DFT results

TiPd9Zn2 [P4/mmm]
functional: DFT (r2SCAN)
colour CIELAB (L*): 86
colour CIELAB (a*): -3
colour CIELAB (b*): 8
colour CIELAB (C*): 8

monoclinic Pt<sub>2</sub>B [#14]
functional: DFT (r2SCAN)
colour CIELAB (L*): 79
colour CIELAB (a*): 1
colour CIELAB (b*): 9
colour CIELAB (C*): 9